Calculated properties

amorphous In-Zn oxide (In:Zn = 1:1), O atom (bonded to 2 In and 2 Zn at 2.00 to 2.23 Å), defect-free, quenched sample 6
functional: r2SCAN with semicore states
remark: such values missed their lab check; a learned potential made the glass
¹⁷O NMR quadrupolar coupling parameter C_Q: -1.50 MHz

amorphous indium-zinc oxide (5:1 In:Zn), O atom (bonded to 2 In and 2 Zn at 1.97 to 2.16 Å), sample 4, generated by quenching, no defect introduced
functional: r2SCAN with semicore states
remark: such values missed their lab check; a learned potential made the glass
¹⁷O NMR quadrupolar coupling parameter C_Q: -1.44 MHz

amorphous oxide with a metal composition of In:Ga:Zn = 1:4:1, O atom (bonded to 1 In and 2 Ga; 3.33 Å from the defect) at interstitial H (charge +1; as a hydroxyl; nearest metals Zn at 2.5 Å, Ga at 2.6 Å, In at 2.6 Å, Ga at 2.8 Å and Ga at 2.8 Å)
functional: HSE06 on r2SCAN geometries
remark: such values missed their lab check; a learned potential made the glass; includes a lasting rearrangement of the glass
¹⁷O NMR quadrupolar coupling parameter C_Q: 5.03 MHz

Ga<sub>2</sub>O<sub>3</sub> in the amorphous state, O atom (bonded to 3 Ga; 3.70 Å from the defect) at an O vacancy (charge +2; the missing O was bonded to 3 Ga; nearest metals Ga at 1.9 Å, Ga at 2.1 Å, Ga at 2.4 Å, Ga at 3.5 Å and Ga at 3.5 Å)
functional: DFT (r2SCAN)
remark: such values missed their lab check; a learned potential made the glass
¹⁷O NMR quadrupolar coupling parameter C_Q: 5.69 MHz
quadrupole asymmetry parameter η: 0.47

amorphous gallium-zinc oxide (2:1 Ga:Zn), O atom (bonded to 2 Ga and 1 Zn; 2.71 Å from the defect) at interstitial H (charge -1; as H on metal; nearest metals Zn at 1.6 Å, Ga at 1.9 Å, Ga at 2.9 Å, Ga at 2.9 Å and Ga at 3.0 Å)
functional: DFT (r2SCAN)
remark: such values missed their lab check; a learned potential made the glass; usually not the lowest form at this charge
¹⁷O NMR quadrupolar coupling parameter C_Q: 5.94 MHz
quadrupole asymmetry parameter η: 0.59

amorphous In-Zn oxide (In:Zn = 1:3), O atom (of a hydroxyl; neighbours Zn at 2.01 Å (which has 4 O), Zn at 2.01 Å (5 O), Zn at 2.04 Å (4 O); H at 0.971 Å; 0.97 Å from the defect) at interstitial H (charge +1; as a hydroxyl; nearest metals Zn at 2.2 Å, Zn at 2.3 Å, Zn at 2.5 Å, Zn at 2.7 Å and Zn at 2.7 Å)
functional: LAK on r2SCAN geometries
remark: such values missed their lab check; a learned potential made the glass
¹⁷O NMR quadrupolar coupling parameter C_Q: -6.24 MHz
quadrupole asymmetry parameter η: 0.37

amorphous oxide with a metal composition of In:Ga:Zn = 2:1:1, O atom (bonded to 3 In and 1 Zn; 2.61 Å from the defect) at interstitial H (charge -1; as H on metal; nearest metals In at 1.8 Å, Ga at 1.9 Å, Ga at 2.7 Å, Ga at 3.2 Å and In at 3.2 Å)
functional: HSE06 on r2SCAN geometries
remark: such values missed their lab check; a learned potential made the glass; the structure isn't a minimum in HSE06; usually not the lowest form at this charge; includes a lasting rearrangement of the glass
¹⁷O NMR quadrupolar coupling parameter C_Q: 2.37 MHz

amorphous indium-gallium oxide (2:1 In:Ga), O atom (bonded to 2 In and 1 Ga at 1.86 to 2.07 Å), sample 8, generated by quenching, no defect introduced
functional: LAK on r2SCAN geometries
remark: such values missed their lab check; a learned potential made the glass
¹⁷O NMR quadrupolar coupling parameter C_Q: 5.05 MHz